First-principles data

K<sub>2</sub>ZnSi<sub>2</sub>O<sub>6</sub> [C222<sub>1</sub>] was studied in HSE, where its calculated band gap equals 5.90 eV. Within HSE, KNa<sub>2</sub>MnS<sub>4</sub> [I-42m] is found to have a calculated band gap of 1.79 eV. Rb<sub>2</sub>PaUO<sub>6</sub> [P4/mmm] was studied in HSE, where its calculated band gap equals 3.81 eV. Within r²SCAN, Cs<sub>2</sub>PuO<sub>2</sub>F<sub>4</sub> [C2/m] is found to have a calculated band gap of 1.66 eV. Within HSE, Pb2CoPuO8 [P2/m] is found to have a calculated band gap of 2.41 eV. Within r²SCAN, YScCr<sub>2</sub>Si<sub>2</sub>C [Cm] is found to have a calculated band gap of 0.00 eV. ordered Hf<sub>0.875</sub>Zr<sub>0.125</sub>O<sub>2</sub> [P1] was studied in HSE, where its calculated band gap equals 5.91 eV. Within HSE, HgCd2S3 [Cmc21] is found to have a calculated band gap of 1.61 eV. Within r²SCAN, Pd<sub>6</sub>Pt<sub>2</sub>Sb [Immm] is found to have a calculated band gap of 0.00 eV. PrMoO<sub>4</sub> [C2/c] was studied in r²SCAN+U (remark: 4f levels left out), where its calculated band gap equals 1.06 eV. Na3YNp2S6 [C2/m] was studied in HSE, where its calculated band gap equals 1.54 eV. Eu(NH3)2(BH4)2 [Pbcn] was studied in HSE, where its calculated band gap equals 3.43 eV.